DFT results

baddeleyite-type HfO2, point defect Re_Hf, charge +2, spin 1/2, about C1 symmetry, nucleus: Re with 7 O at 1.86 to 2.20 Å, part of the defect and with the most spin by r²SCAN on HSE06 geometries → Voronoi atomic spin population ρ 0.736 electrons
4H-SiC, (Ti_Si–O_C) defect complex, 4H polytype, charge +1, spin 1/2, on the hexagonal site of C and the quasi-cubic site of Si, about Cs symmetry, nucleus: Ti with 3 C at 2.00 to 2.14 Å and 1 O at 2.13 Å, part of the defect and with the most spin by PBEsol on HSE06 geometries → Voronoi atomic spin population ρ 0.695 electrons